DFT results

Ni5Al3 (space group Cmmm) was studied in r2SCAN+rVV10//rev-vdW-DF2, where its E$_{form}$ equals -0.55 eV atom⁻¹.
Within a collision-limit estimate on ωB97M(2)//PBE0-D3(BJ) with Lindemann falloff, the gas-phase reaction SiH(CH3)3 → SiH(CH3)2 + CH3 (remark: not checked against measurements) is found to have a log10(k$_{max}$ / s⁻¹) at 300 °C in 100 Pa N$_{2}$, with k$_{max}$ an upper bound on the rate constant of -16.4.
Within r²SCAN, an O atom (bonded to 3 In and 1 Zn; 3.75 Å from the defect) at interstitial H (charge -1; as a hydroxyl; nearest metals Zn at 2.3 Å, Zn at 2.6 Å, In at 2.9 Å, In at 3.0 Å and In at 3.3 Å) in InGaZnO$_{4}$ (amorphous, low density, 5.24 g/cm³) (remark: not checked against measurements; a learned potential made the glass; metals trap two of the electrons, and in HSE06 such forms are almost never as stable as charge +1; without the cell's charged background, about 0.2 eV higher per unit of positive charge; with the core hole its sign may differ) is found to have an initial-state contribution to the O 1s binding energy shift from the average over O atoms in the defect-free film of -0.23 eV and an initial-state O 1s core-level shift (CLS) from the same atom's binding energy in the pristine structure of 0.14 eV.
adsorbed NH$_{3}$ on Si-terminated NiSi$_{2}$(111) was studied in detailed balance with unit sticking on r2SCAN+rVV10//rev-vdW-DF2 (remark: the same calculation in rev-vdW-DF2 missed its lab check on binding energies), where its log10 of the rate constant for desorption in s⁻¹ at 200 °C equals 6.2, its log10 of the rate constant for desorption in s⁻¹ at 300 °C equals 7.7 and its log10 of the rate constant for desorption in s⁻¹ at 400 °C equals 8.8.
Within RPBE, TiSi2 (space group Fddd) (C54 structure, axes b < a < c, in tension along [001], other stresses relaxed) (remark: past the first instability in r2SCAN) is found to have a true stress at 10% elongation of 22.7 GPa, a true stress at 12.5% elongation of 24.6 GPa, a true stress at 15% elongation of 26.1 GPa, a true stress at 17.5% elongation of 27.3 GPa, a true stress at 20% elongation of 28.0 GPa and a true stress at 22.5% elongation of 28.0 GPa.
Within r2SCAN+rVV10, Al$_{0.67}$Sc$_{0.33}$N (wurtzite), Ga content 25% of cation sites (stress-free, one quasi-random Al20Sc16Ga12N48 cell, single domain) (remark: not checked against measurements) is found to have an elastic stiffness C$_{11}$ of 303 GPa, an elastic stiffness C$_{12}$ of 148 GPa, an elastic stiffness C$_{13}$ of 131 GPa, an elastic stiffness C$_{33}$ of 221 GPa and an elastic stiffness C$_{44}$ of 92 GPa.
Within B2GP-PLYP-D3(BJ)//ωB97X-D3(BJ), the gas-phase dissociative ionization e⁻ + VCl3(NHMe) → VCl3 + NHMe⁺ (rearranged) + 2 e⁻ (remark: not checked against measurements; spin-contaminated) is found to have a thermochemical reaction threshold ΔE(0 K) of 8.45 eV.
Within r2SCAN+rVV10//rev-vdW-DF2, HCHO(ads) → CH$_{2}$(ads) + O(ads) on Ir(111) at a F precoverage of 13.6 nm⁻² (1.03 nm² cell) (remark: not checked against measurements) is found to have a reaction energy with each species adsorbed separately of 1.44 eV.
Within r2SCAN+rVV10, NF$_{3}$ adsorbed on Cl-terminated Ge(100)-(2×1) with one Cl per dimer atom (coverage 0.78 per nm², intact) (remark: at best metastable, as a reacted form is lower in r2SCAN+rVV10) is found to have a closest nonbonded contact between adsorbate N and surface Cl of 3.42 Å and a maximum change in F–N bond length upon adsorption of 0.002 Å.
polar orthorhombic ZrO$_{2}$ (space group Pca2_1) with 3.12% of the cations replaced by Sc and 3.12% by Ta (stress-free, one quasi-random Zr30ScTaO64 cell) was studied in HSE06 (remark: not checked against measurements), where its B$_{H}$ equals 206 GPa and its Hill average of the shear modulus, μ$_{H}$ equals 109 GPa.
polar orthorhombic (Pca21) ZrO2 with Sm on 12.5% of the cation sites and compensating vacancies on 3.12% of the O sites (stress-free, one quasi-random Zr28Sm4O62 cell) was studied in r²SCAN (remark: a more distorted form of the stress-free polar phase is lower), where its mean static dielectric constant at fixed strain equals 27.7, its static dielectric tensor component ε$_{11}$ at fixed strain, with 1 along the long axis a equals 21.6, its clamped static relative permittivity along b equals 27.7 and its polar-axis (c) static dielectric constant, strain-clamped equals 33.9.
Within rev-vdW-DF2, SiH2I2 adsorbed on TiN(111), with a full layer of NH in the places of the next N (coverage 1.08 per nm², intact) (remark: not checked against measurements; an idealized termination; at best metastable, as a reacted form is lower in r2SCAN+rVV10) is found to have an electronic adsorption energy ΔE$_{ads}$, exothermic negative of -0.43 eV.